## I-42m Cu2ZnGeSe4 (101)/F-43m CdSe (110) heterostructure
r²SCAN+rVV10 with HSE06 band edges results
valence band step from CdSe to Cu2ZnGeSe4: 0.711 eV
conduction band step from CdSe to Cu2ZnGeSe4: 0.116 eV

## Pm-3m Ni3Si (100) on top of P-31m CdAs2O6 (10-12)
r²SCAN+rVV10 with HSE06 band edges results
remark: this method failed a lab check: a barrier's change between two metals on one substrate
Schottky barrier to the conduction band: 0.536 eV
Schottky barrier to the valence band: 3.68 eV

## orthorhombic Sc3Ni2Si3 in Cmcm
DFT (r2SCAN) results
net magnetic moment μ: 0.00 μB/atom

## LaY0.5Sc0.5O3/Ba0.5Sr0.5Hf0.25Ti0.75O3, coherently strained to (001)-oriented YLuO3
a dielectric-dependent hybrid with spin–orbit coupling results
valence band step from Ba0.5Sr0.5Hf0.25Ti0.75O3 to LaY0.5Sc0.5O3: -0.263 eV
calculated bandgap of LaY0.5Sc0.5O3: 6.64 eV
calculated bandgap of Ba0.5Sr0.5Hf0.25Ti0.75O3: 3.41 eV

## Fddd TiSi2 (001) on top of Fm-3m Li3Sb (111)
r²SCAN+rVV10 with HSE06 band edges results
remark: this method failed a lab check: a barrier's change between two metals on one substrate
Schottky barrier to the conduction band: 0.331 eV
Schottky barrier to the valence band: 0.697 eV

## Pnnm NiSb2(110) on P213 PtAl(110)
r²SCAN+rVV10 results
work of separation: 2.56 J m⁻²
shortest distance across the interface: 2.41 Å
contact potential difference Φ(NiSb2) − Φ(PtAl): -0.118 eV

## P-3m1 SrMg2As2 (0001) with a F-43m GaN (110) overlayer, lattice match 2
r²SCAN+rVV10 results
work of separation: 1.36 J m⁻²
shortest distance across the interface: 2.00 Å
potential step due to the interface dipole: 1.66 eV

## F-43m SiC (110) with a P21/m ZrS3 (001) overlayer
r²SCAN+rVV10 results
work of separation: 0.790 J m⁻²
shortest distance across the interface: 1.85 Å
potential step due to the interface dipole: 0.0344 eV

## R-3m RbLuSe2 (0001)/P63/mmc MoTe2 (0001) heterostructure
r²SCAN+rVV10 with HSE06 band edges results
valence band step from MoTe2 to RbLuSe2: 0.929 eV
conduction band step from MoTe2 to RbLuSe2: 2.38 eV

## Pmmn Ag3Sn (001) on top of P-3m1 Ge2Sb2Te5 (0001)
r²SCAN+rVV10 with HSE06 band edges results
remark: this method failed a lab check: a barrier's change between two metals on one substrate
Schottky barrier to the conduction band: -0.0571 eV
Schottky barrier to the valence band: 0.390 eV

## orthorhombic ThTaN3 in Pnma
DFT (r2SCAN) results
shear modulus of elasticity: 141 GPa
modulus of elasticity in tension: 358 GPa

## P4/nmm LaSF (001)/C2/c Li3TaO4 (010) heterostructure
r²SCAN+rVV10 with HSE06 band edges results
valence band step from Li3TaO4 to LaSF: 1.01 eV
conduction band step from Li3TaO4 to LaSF: -2.80 eV

## Fm-3m RbF(100) on F-43m GaSb(100)
r²SCAN+rVV10 results
work of separation: 0.372 J m⁻²
shortest distance across the interface: 2.00 Å
potential step due to the interface dipole: -3.08 eV

## Ga0.25In0.75Sb/In0.1875Al0.3125Ga0.5Sb, coherently strained to (001)-oriented In0.3125Ga0.6875Sb
HSE06 with spin–orbit coupling results
conduction band step from Ga0.25In0.75Sb to In0.1875Al0.3125Ga0.5Sb: 0.392 eV
valence band step from In0.1875Al0.3125Ga0.5Sb to Ga0.25In0.75Sb: 0.249 eV
calculated bandgap of Ga0.25In0.75Sb: 0.141 eV
calculated bandgap of In0.1875Al0.3125Ga0.5Sb: 0.782 eV

## I4/m Zr5Te4 (110) with an Im-3m Li (100) overlayer
r²SCAN+rVV10 results
work of separation: 0.923 J m⁻²
shortest distance across the interface: 2.63 Å
contact potential difference Φ(Li) − Φ(Zr5Te4): -0.504 eV

## Fm-3m Cu(111) on P-3m1 CaCd2Sb2(01-11), fit 4
r²SCAN+rVV10 with HSE06 band edges results
remark: this method failed a lab check: a barrier's change between two metals on one substrate
Schottky barrier to the conduction band: 0.629 eV
Schottky barrier to the valence band: -0.0501 eV

## Pnna BiNbO4 (010)/F-43m GaP (110) heterostructure
r²SCAN+rVV10 with HSE06 band edges results
valence band step from GaP to BiNbO4: -1.37 eV
conduction band step from GaP to BiNbO4: 0.559 eV

## Fd-3m La2Zr2O7 (110) with a Pm-3m YZn (110) overlayer
r²SCAN+rVV10 results
remark: this method failed a lab check: work of separation
work of separation: 1.02 J m⁻²

## R-3m RbHoS2 (10-14) with a P21/m ZrS3 (001) overlayer
r²SCAN+rVV10 results
work of separation: 0.316 J m⁻²
shortest distance across the interface: 3.33 Å
potential step due to the interface dipole: 0.272 eV

## GaAs/In0.3125Ga0.6875As on In0.3125Ga0.6875As(110)
HSE06 with spin–orbit coupling results
conduction band step from GaAs to In0.3125Ga0.6875As: -0.0974 eV
valence band step from In0.3125Ga0.6875As to GaAs: 0.0437 eV
calculated bandgap of GaAs: 0.852 eV
calculated bandgap of In0.3125Ga0.6875As: 0.798 eV

## Al0.8125Ga0.1875As/GaAs0.625Sb0.375 on GaAs(001)
HSE06 with spin–orbit coupling results
conduction band step from Al0.8125Ga0.1875As to GaAs0.625Sb0.375: -0.0748 eV
valence band step from GaAs0.625Sb0.375 to Al0.8125Ga0.1875As: -1.03 eV
calculated bandgap of Al0.8125Ga0.1875As: 1.97 eV
calculated bandgap of GaAs0.625Sb0.375: 0.859 eV

## trigonal Ca6N3ClF2 in P-3m1
DD-RSH-CAM results
calculated E_gap: 4.03 eV

## 2D heterostructure CF/HfS3
HSE06 with r²SCAN's spin-orbit shift results
calculated bandgap of HfS3: 1.94 eV
calculated bandgap of CF: 4.91 eV

## F-43m CdS (110) with an I4/mmm In (101) overlayer
r²SCAN+rVV10 results
shortest distance across the interface: 2.62 Å
potential step due to the interface dipole: -0.956 eV